At the GAM level, a (11-20) slab of Al1 C2 S1 Ti4 (P-6m2) (slab thickness = 6.2 Å) shows a workfunction of 3.54 eV.
At the PBEsol level, As2 Sb1 Se6 (C2/c) shows a lattice parameter a of 13.74 Å, a b lattice parameter of 10.42 Å, a length of lattice vector c of 6.861 Å, a ρ of 5.717 g/cm3, a mean nearest-neighbour distance of 2.554 Å and a lattice parameter β (conventional cell) of 118.2 °.
According to vdW-DF3-opt1, a neutral I self-interstitial in Ag3 I4 Li1 (I-42m) (32-atom simulation cell) has a computed largest spacing between adjacent energy levels near the Fermi level of 1.125 eV and a computed ε(lowest unoccupied) − ε(highest occupied) of 0.000 eV.
At the MACE-MPA-0+D3(BJ) (machine-learned potential) level, Br on the O site in zinc silicate phase II (1-in-16 replacement) shows an energy of substitution of 3.55 eV.
At the r2SCAN level, a neutral Sr self-interstitial in Ba4 Ir1 Sr5 (I4/mmm) (30-atom simulation cell) shows a D(E) averaged from about 0.4 eV below to about 0.4 eV above E<sub>F</sub> of 1.104 states/eV per atom.
At the r2SCAN level, a (110) slab of Ag1 Co1 Cu1 (C2/m) (slab thickness = 10.1 Å) shows a magnetization M of 0.64 Bohr magnetons per atom.
At the PBEsol level, a (100) slab of orthorhombic silver aluminate (slab thickness = 10.7 Å) shows a valence band maximum below the vacuum level of 5.44 eV.
At the PBEsol level, the (11-20) surface of SrRuGe3 (P63/mmc) (9.2 Å film) shows a computed energy band gap of 0.00 eV.